Simulation summary

We ran r²SCAN on AlCdSbS (R3m) and found that its average volume per atom is 27.3 A^3/atom.
We ran r²SCAN on Hf$_3$CAs (Cmcm) and found that its average volume per atom is 16.5 A^3/atom.